tetragonal dihafnium silicide (Hf2Si) in I4/mcm, vacancy-mediated Hf self-diffusion jump, jump distance 2.91 Å, fractional displacement (-0.31, 0.31, 0) / r2SCAN (remark: not checked against measurements) / migration energy Em: 0.82 eV
cubic wolfram (W) in Im-3m, vacancy-mediated jump of one Ag solute atom into an adjacent vacant W site, jump distance 2.74 Å, fractional displacement (0.5, 0.5, 0.5) / PBEsol (remark: not checked against measurements) / migration energy Em: 0.62 eV
orthorhombic lutetium monosilicide (LuSi) in Cmcm, vacancy-mediated Lu self-diffusion jump, jump distance 3.75 Å, fractional displacement (0, 0, -1) / r2SCAN (remark: not checked against measurements) / migration energy Em: 3.46 eV
orthorhombic calcium monosilicide (CaSi) in Cmcm, vacancy-mediated Si self-diffusion jump, jump distance 2.44 Å, fractional displacement (0, -0.14, -0.5) / r2SCAN (remark: not checked against measurements) / migration energy Em: 0.67 eV
orthorhombic rhodium monosilicide (RhSi) in Pnma, vacancy-mediated Rh self-diffusion jump, jump distance 3.09 Å, fractional displacement (0, -1, 0) / RPBE (remark: not checked against measurements) / migration energy Em: 2.48 eV
cubic metallic silver (Ag) in Fm-3m, vacancy-mediated jump of one Pd solute atom into an adjacent vacant Ag site, jump distance 2.9 Å, fractional displacement (0, 0.5, 0.5) / PBEsol (remark: not checked against measurements) / migration energy Em: 1.01 eV
cubic trimolybdenum silicide (Mo3Si) in Pm-3n, vacancy-mediated Si self-diffusion jump, jump distance 4.23 Å, fractional displacement (0.5, 0.5, 0.5) / RPBE (remark: not checked against measurements) / migration energy Em: 6.61 eV
tetragonal dizirconium silicide (Zr2Si) in I4/mcm, vacancy-mediated Zr self-diffusion jump, jump distance 3.38 Å, fractional displacement (-0.32, 0, -0.5) / r2SCAN (remark: not checked against measurements; not relaxed in its magnetic state) / migration energy Em: 2.91 eV